Calculated properties

formula, method, remark, length of the newly formed Rh–Si bond in the first product [Å], Mayer bond order of the first product's new rhodium–silicon bond, Hirshfeld atomic charge of rhodium in product 1 [e]
the gas-phase silylation RhCl(PF3)2 + SiHCl3 → Rh(SiCl3)(PF3)2 + HCl, ωB97X-D3(BJ), an atom bridges the metal and another atom in the product, 2.24, 0.91, -0.04